ScIn$_2$GaN$_4$ in Cm, at 5 GPa by DFT-PBEsol => calculated bandgap 1.09 eV
SnTi$_2$SiO$_8$ in Cmm2 by SevenNet-0+D3(BJ) (machine-learned potential) => B$_0$ 222 GPa
TiTaGe$_2$ in Pmm2, +2% biaxial strain in the (100) plane, other dimensions held by DFT-PBE => N(E) within ~0.2 eV of E$_F$ 0.461 states/eV per atom, average Fermi velocity 5.660 10⁵ m/s
Ru$_3$Co$_5$ in Pmm2, -1.5% biaxial strain in the (010) plane by DFT (LDA) => N(E) within ~0.2 eV of E$_F$ 1.450 states/eV per atom, energy difference ΔE with respect to the unstrained lattice 11.02 meV per atom, mean biaxial stress (tension positive) -10.79 GPa
La$_3$CoBr$_3$ in Pm-3m by DFT-PBE => N(E) within ~0.2 eV of E$_F$ 1.115 states/eV per atom
PtNi3Cu2Al4 in P3m1, -0.5% biaxial strain in the (10-10) plane by PW91 => mean atomic volume 14.1 Å3/atom
HfZrGe$_2$O$_8$ in I-4m2, -1.5% biaxial strain in the (001) plane by DFT-PBEsol => strain perpendicular to the (001) plane 1.016 %
KNaH2S2 in Pm by DFT-PBE (remark: without LO-TO splitting) => maximum zone-center phonon frequency (no LO-TO splitting) 2570 cm^-1
W$_4$SeS$_7$ in R3m, +1% biaxial strain in the (0001) plane, other dimensions held by HSE06@PBE => calculated minimum direct energy gap 2.135 eV
MgCaCl$_4$ in P2/m by LDA (VWN) => calculated bandgap 4.63 eV
Zr2Ni2ZnGe in Amm2, +2% uniaxial strain along [010], other dimensions held by DFT-PBE => net spin moment 0.16 Bohr magnetons per atom
FeNi$_2$ in Cmmm by LAK (remark: doubtful: it includes the strain energy of another functional's geometry) => formation energy -0.10 eV atom⁻¹